[PET-OMat-S (machine-learned potential)] RhCu7 in Fm-3m: longitudinal speed of sound in a polycrystal = 4.918 km/s, transverse speed of sound in a polycrystal = 2.383 km/s, elastic Debye temperature = 346.3 K
[GGA-PBEsol] MgHgS2 in Pmc21: hole mass (harmonic mean over directions) = 0.466 m_e, shear modulus (Hill average) = 16.35 GPa, Young's modulus (Hill average) = 44.87 GPa, energy relative to the P-4m2 structure = -0.84 meV/atom, Poisson's ratio (Hill average) = 0.372
[r²SCAN] ZrCuGe2 in P4/nmm: volume = 16.5 Å³ per atom
[PBEsol+DMFT] RbRhS2 in R-3m, #166: largest lasting moment of a d shell in the paramagnet = 0.000 μB, largest instantaneous moment of a d shell = 1.160 μB
[HSE] WRh3 in I4/mmm, #139, under 5 GPa pressure: lowest optical phonon at the zone centre (negative if imaginary) = 118.0 cm⁻¹
[GGA-PBEsol] Cd4Al3GaAs4O4 in P1, #1: formation energy = -0.87 eV per atom
[WC] BeZnS2 in P-4m2, #115, (001)-plane biaxial strain: -1.5%: calculated smallest direct gap = 3.087 eV
[r²SCAN] SnGe in F-43m, #216: mean lattice thermal conductivity at 300 K = 37.52 W/(m K), mean lattice thermal conductivity at 300 K with a single isotope of each element = 40.92 W/(m K)